Computed values

Task: estimate the r²SCAN result for F6Fe2Mg2O (Fd-3m).
Answer: largest on-site spin moment 3.710 μ_B